Simulation summary

When the (001) surface of LiCaSb (Pnma) (4.1 Å film) is calculated with PBEsol, the spectral absorptance of the suspended film at a wavelength of 589 nm is 4.548 % and the spectral absorptance of the suspended film at a wavelength of 193 nm is 5.273 %.